{"compound": "BeZnS2", "space_group": "Pmn21", "method": "HLE17", "calculated lowest direct band-gap energy E_dir [eV]": 4.253}
{"compound": "La-Pd-In compound La₂PdIn₂", "space_group": "C2/m", "system": "(010) surface plane, t_film = 6.0 Å", "method": "r2SCAN meta-GGA", "γ_surf [J/m²]": 0.95}